DFT results

crystal  system  functional  remark  ¹¹B isotropic HFCC [MHz]  dipolar hyperfine coupling T of ¹¹B (A∥ = a_iso + 2T) [MHz]
cubic BN  interstitial nitrogen (N(i)), charge +1, spin 1, about D2d symmetry, nucleus: B with 4 N at 1.54 to 1.57 Å, 3.6 Å from the atom with the most spin, mean of 8 alike  r2SCAN on HSE06 geometries  in a test radical the isotropic part was over 25% off the all-electron value  3.32  0.78